DFT results

Formula	Symmetry	System	Method	Surface energy [J/m2]
(1 0 0)-oriented orthorhombic RhNbP surface	Pnma	terminated by Nb over Rh	DFT (r2SCAN)	2.20
(1 1 0)-oriented NaCl-type ScSb surface	-	terminated by ScSb over ScSb	r2SCAN+rVV10	1.30
hexagonal antiperovskite Ba3SbN	P63/mmc	(10-11) surface, ending in half a plane of N over 2 Ba	r2SCAN+rVV10	0.76
(1 1 0)-oriented monoclinic AlNd2Ge6 surface	C2/m	terminated by 2 Ge over Ge	DFT (r2SCAN)	0.95
(1 0 1)-oriented tetragonal ordered Sn0.25Ge0.5Si0.25 surface	I-42d	terminated by a half-occupied layer of Ge over Sn	DFT (r2SCAN)	1.07
(0 1 0)-oriented monoclinic W4Gd2O15 surface	P21/c	terminated by a half-occupied layer of O over O, O, W, O, a half-occupied layer of O and W	DFT (r2SCAN)	0.58
ScRh2Al	Fm-3m	(100) surface, ending in half a plane of Rh over ScAl	DFT (r2SCAN)	2.27
(10-10)-oriented AlB2-type CrB2 surface	-	terminated by a half-occupied layer of Cr over B	DFT (r2SCAN)	2.85